Simulation summary

gas-phase dissociative ionization e⁻ + InMe2(hfac) → InMe(hfac)⁺ + CH3 + 2 e⁻, hfac: hexafluoroacetylacetonato by B2GP-PLYP-D3(BJ)//ωB97X-D3(BJ) (remark: not checked against measurements) => thermochemical threshold at 0 K 9.43 eV